First-principles data

Task: estimate the PW6B95-D3(BJ)//ωB97X-D3(BJ) result for the gas-phase protolysis Al(CH3CH(CH3)O)(CH3)2 + HBr → Al(CH3CH(CH3)O)(CH3)Br + CH4 (remark: the same calculation in ωB97M-V missed its lab check on activation energies).
Answer: activation enthalpy ΔH‡ at 298 K for the singlet pathway from isolated reactants 2.3 kJ mol⁻¹

Task: estimate the ωB97M-V//ωB97X-D3(BJ) result for the gas-phase abstraction Rh(EtCp)(cod) + OH → Rh(cyclo[CH2CH2CHCHCH2CHCHCH])(EtCp) + H2O (cod: 1,5-cyclooctadiene) (remark: this method missed its lab check on activation energies).
Answer: ΔH‡ (298 K, doublet path, vs. separated reactants) -4.2 kJ mol⁻¹